crystal; symmetry; theory; remark; energy of formation [eV per atom]
MnCo2Ga8; Cmmm; r2SCAN; doubtful: it includes the strain energy of another functional's geometry; -0.1
K2Pb2Ge2O7; P-3; r²SCAN+rVV10; -; -1.8
Sr2OSe; Cmcm; GAM; -; -1.9
CaThBr6; Pmma; rVV10; -; -2.1